Computed values

We ran r2SCAN+rVV10 on perovskite KNbO3 ((111) film at 0% biaxial strain, space group Cm) (remark: not checked against measurements; functionals give different space groups) and found that its effective coordination number of Nb is 5.4, its largest displacement of Nb from its ideal site is 0.18 Å and its largest displacement of O from its ideal site is 0.01 Å.
We ran r2SCAN+rVV10 on wurtzite GaN with Ca on 16.7% of the cation sites and Nb on 8.33% of the cation sites (stress-free, one quasi-random Ga36Ca8Nb4N48 cell) and found that its effective coordination number of Nb is 3.9.